Simulation summary

compound & space group & case & method & result \\
\hline
Sr$_{2}$MgSb$_{2}$ (100) & Cmc2$_{1}$, no. 36 & 4.7 Å slab & r2SCAN meta-GGA & E$_{surf}$ 0.72 J m⁻² \\
PtPd$_{3}$Ni$_{4}$ (100) & I4/mmm, no. 139 & 3.8 Å slab & PET-OMat-S (machine-learned potential) & E$_{surf}$ 1.77 J m⁻² \\
Li$_{2}$TaO$_{3}$ (010) & C2/m, no. 12 & 8.8 Å slab & DFT-LDA & ionization energy 3.97 eV \\
HfCoSi (010) & Pnma, no. 62 & 5.7 Å slab & r2SCAN meta-GGA & WF 4.38 eV \\